HfPtS4 (space group P2/m) by PBE+D3(BJ) => atomic volume 19.7 A^3/atom